DFT results

* IrRh$_2$Al$_4$ (Cmmm): PET-OMat-S (machine-learned potential) volume 15.1 Å³ per atom
* Hf$_2$N$_2$S (P$\bar{3}$m1): WC calculated smallest direct gap 1.877 eV
* BaIrGe (P4/nmm): DFT (PBEsol) elastic constant C33 12.01 GPa, elastic constant C44 9.80 GPa, Poisson's ratio (Hill average) 0.190, longitudinal speed of sound in a polycrystal 2.547 km/s, transverse speed of sound in a polycrystal 1.576 km/s, elastic Debye temperature 171.7 K
* ordered Mg$_{0.2}$Hg$_{0.8}$S$_{0.2}$Te$_{0.8}$ (I$\bar{4}$m2), under 6 GPa: PET-OMat-S (machine-learned potential) (remark: without LO-TO splitting) top optical phonon 297 cm⁻¹